Q: What does PBEsol ΔSCF on r2SCAN+rVV10 geometries give for an F atom (bonded to C; one of 3 alike) of intact adsorbed CF3COOH on hydroxylated α-Al2O3(0001), with 15.3 bridging OH per nm² (coverage 0.73 per nm²) (remark: not checked against measurements; partly dissociated, with a bond stretched by over 18%)?
A: The chemical shift ΔE<sub>b</sub> of the fluorine 1s binding energy relative to fluorine bonded to carbon in CF<sub>3</sub>COOH vapour is -1.94 eV.

Task: estimate the rev-vdW-DF2 result for the reaction SiICH2CHCH2* → SiCH2CHCH2* + I* on Si-terminated MnP-type RhSi(011) (axes b < a < c) (remark: this method missed its lab check).
Answer: activation energy (E<sub>a</sub>) relative to the adsorbed reactant state 0.30 eV

Task: estimate the optB88-vdW//rev-vdW-DF2 result for Sc(CH<sub>3</sub>NC(CH<sub>3</sub>)NCH<sub>2</sub>)* → Sc* + CH<sub>3</sub>NC(CH<sub>3</sub>)NCH<sub>2</sub>* on Al<sub>3</sub>Sc(111) (mixed Al/Sc termination) (remark: the same calculation in rev-vdW-DF2 missed its lab check; no saddle was found on the path).
Answer: barrier along the proposed path, relative to the adsorbed reactant 1.09 eV

Q: What does B2GP-PLYP-D3(BJ)//ωB97X-D3(BJ) give for gaseous Ru(dmpd)2 (name: bis(2,4-dimethylpentadienyl)ruthenium) (remark: not checked against measurements)?
A: The VIE is 7.16 eV and the adiabatic ionization energy (AIE) is 6.63 eV.

Task: estimate the rev-vdW-DF2 with HSE06 band edges result for an Al interstitial defect in low quartz (silicon(IV) oxide) (Δμ<sub>i</sub> = 0 for all elements, relative to the elemental phases) (remark: a lower state may be missing; not checked against measurements).
Answer: energy of defect formation with the Fermi level at the gap centre 1.91 eV and favoured charge state with the Fermi energy at the middle of the band gap 1 e

Q: What does r2SCAN+rVV10//rev-vdW-DF2 give for atomic C adsorbed on Co/Si-terminated CoSi(100) (remark: the same calculation in rev-vdW-DF2 missed its lab check; the surface itself rearranges; the slab's lower magnetic state isn't used)?
A: The E<sub>f</sub> (vs. CH<sub>4</sub>(g), H<sub>2</sub>(g)) is 2.78 eV.

Q: What does r2SCAN+rVV10 give for a lone aluminum (Al) atom on free-standing pristine monolayer 1H-WSe<sub>2</sub>, lattice stretched 6% in both in-plane directions (remark: not checked against measurements)?
A: The energy barrier for passing through the monolayer from its lowest-energy site is 2.20 eV.

Task: estimate the r²SCAN result for an O atom (bonded to 3 In and 1 Zn; 1.60 Å from the defect) at interstitial H (charge -1; as a hydroxyl; nearest metals Zn at 2.4 Å, Zn at 2.5 Å, In at 2.5 Å, In at 2.6 Å and In at 2.7 Å) in amorphous In-Zn oxide (In:Zn = 1:1) (remark: not checked against measurements; a learned potential made the glass; it may ionize in a larger cell; metals trap two of the electrons, and in HSE06 such forms are almost never as stable as charge +1; includes a lasting rearrangement of the glass; without the cell's charged background, about 0.2 eV higher per unit of positive charge; with the core hole its sign may differ).
Answer: O 1s binding energy shift in the initial-state approximation, relative to the O mean in the pristine film -0.07 eV and change in the atom's initial-state O 1s binding energy on introducing the defect -0.04 eV

Task: estimate the harmonic transition-state theory on rev-vdW-DF2 result for AlH(CH<sub>3</sub>)<sub>2</sub>* + IrF<sub>6</sub>* -> AlH(CH<sub>3</sub>)<sub>2</sub>F* + IrF<sub>5</sub>* on Al/Ir-terminated IrAl (110) (remark: this method missed its lab check on barriers; a bond is so stretched that an adsorbate may be little more than its pieces; the barrier may be far too high, as the path may not begin at the reactant's lowest pose; the saddle is mainly another motion than the bond's breaking; further bonds break past the saddle).
Answer: log10 of the reverse rate coefficient in s⁻¹ per surface site at 300 °C, for unit coverages of the reacting species -18.8

Q: What does r²SCAN give for an isolated 1.11 nm thick (100) slab of iridium monosilicide (Pnma, No. 62) (12 atomic layers, Si termination top and bottom, bulk-truncated d<sub>12</sub>(Si–Ir) = 1.00 Å)?
A: The relaxed interlayer distance between layers 1 and 2 from the top is 0.845 Å, the relaxed interlayer distance between layers 2 and 3 from the top is 0.968 Å and the relaxed interlayer distance between layers 3 and 4 from the top is 0.772 Å.

Task: estimate the binary-encounter-Bethe (BEB) theory on Hartree-Fock orbitals with an ωB97M-V threshold result for gaseous MoCl3(NH2) (name: amidotrichloromolybdenum) (remark: not checked against measurements; Hartree-Fock's electronic state may differ from DFT's).
Answer: total electron ionization cross section at 70 eV 15.5 Å², total electron ionization cross section at 100 eV 15.1 Å², total electron ionization cross section at 200 eV 12.0 Å², total electron ionization cross section at 500 eV 7.02 Å² and total electron ionization cross section at 1000 eV 4.25 Å²

Task: estimate the HSE06 (partly with r2SCAN force constants) + T-matrix and Boltzmann transport result for a C interstitial defect in zincblende boron monophosphide (F-43m, No. 216) (net charge +1, 1 unpaired e⁻, 1E20 defects/cc, free-carrier scattering omitted) (remark: the same calculation in r2SCAN missed its lab check on dopants that give free carriers; leaves out scattering by the defect's spin or reorientation; from a small supercell, whose images affect the defect strongly).
Answer: average phonon-defect scattering rate at 1.5 THz 0.15 ns⁻¹, average phonon-defect scattering rate at 2 THz 0.53 ns⁻¹, average phonon-defect scattering rate at 3 THz 3.7 ns⁻¹, average phonon-defect scattering rate at 4 THz 20 ns⁻¹, average phonon-defect scattering rate at 6 THz 140 ns⁻¹ and average phonon-defect scattering rate at 8 THz 110 ns⁻¹